DFT results

8-formula-unit KTaO<sub>3</sub> perovskite supercell with 2 Nb substituted for Ta, single SQS, relaxed to zero stress by GGA-PBEsol (remark: not checked against measurements) => energy with respect to 0.75 KTaO<sub>3</sub> + 0.25 KNbO<sub>3</sub> in their perovskite phases 5.0 meV per formula unit